compound; system; functional; remark; result
trisilylamine adsorbed on bare Ru(0001); coverage 0.99 per nm², reacted: split into Si3NH6 (on Ru) and 3 × H (on Ru), 3 Si-H bonds opened; r²SCAN+rVV10; -; "net Bader charge on the adsorbate's original atoms -0.12 e; work function change on adsorption -0.41 eV"
GeBr4 adsorbed on bare Cu(111); coverage 1.14 per nm², reacted: split into GeBr2 (on Cu) and 2 × Br (on Cu), 2 Br-Ge bonds opened; r²SCAN+rVV10; -; "net Bader charge on the adsorbate's original atoms -1.25 e; work function change on adsorption -0.10 eV"
SiH2/H/Si0.5Ge0.5(100)-(2×1) with 1 ML H, i.e. one H per surface dimer atom; coverage 0.82 per nm², reacted: its Si on 1 Ge and 1 Si, inserted into a surface bond, and in the surface 1 Ge-Si bond opened; r²SCAN+rVV10; one random arrangement of the alloy; "net Bader charge on the adsorbate's original atoms 0.14 e; vacuum level shift on adsorption -0.01 eV"
ClF3 adsorbed on the clean Ir(111) surface; coverage 0.98 per nm², reacted: split into Cl (on Ir) and 3 × F (on Ir), 3 Cl-F bonds opened; r²SCAN+rVV10; -; "net Bader charge on the adsorbate's original atoms -2.04 e; work function change on adsorption 0.79 eV"
ClF3 on a clean silicon (100) surface, p(2×2) reconstruction with asymmetric (buckled) dimers; coverage 0.85 per nm², reacted: split into Cl (on Si) and 3 × F (on Si), 3 Cl-F bonds opened; r²SCAN+rVV10; -; "net Bader charge on the adsorbate's original atoms -3.39 e; vacuum level shift on adsorption 0.55 eV"
SiH4 adsorbed on bare Ta(110); coverage 0.81 per nm², reacted: split into SiH (on Ta) and 3 × H (on Ta), 3 Si-H bonds opened; r²SCAN+rVV10; -; "net Bader charge on the adsorbate's original atoms -2.42 e; work function change on adsorption -0.09 eV"
HF adsorbed on bare monoclinic HfO2(-111); coverage 0.76 per nm², reacted: split into F (on Hf) and H (on O), 1 F-H bond opened; r²SCAN+rVV10; -; "net Bader charge on the adsorbate's original atoms -0.14 e; vacuum level shift on adsorption 0.13 eV"
SiH3Cl adsorbed on the clean Rh(111) surface; coverage 1.01 per nm², reacted: split into SiCl (on Rh) and 3 × H (on Rh), 3 Si-H bonds opened; r²SCAN+rVV10; -; "net Bader charge on the adsorbate's original atoms 0.49 e; work function change on adsorption 0.00 eV"